DFT results

[r2SCAN+rVV10] bare MgO(100), In atom (bonded to 3 C, and to O of the surface) of intact adsorbed InMe3, coverage 0.71 per nm²: shortest bond length In-C = 2.19 Å, longest bond length In-C = 2.20 Å, bond length In-O (to the surface) = 2.30 Å, height above the adsorbate-free surface's top heavy atom = 2.4 Å
[r2SCAN+rVV10] HfO2(-111) (monoclinic, fluorinated, F coverage 18.3 nm⁻²), In atom (in C2H6In; bonded to 2 C, and to 2 F of the surface) of reacted InMe3 (split into C2H6In (on F) and CH3 (on Hf)), coverage 0.76 per nm² (remark: the surface is metastable, as it has a lower form; other products may be lower): shortest bond length In-C = 2.12 Å, longest bond length In-C = 2.13 Å, shortest bond length In-F (to the surface) = 2.26 Å, longest bond length In-F (to the surface) = 2.27 Å, height above the adsorbate-free surface's top heavy atom = 1.4 Å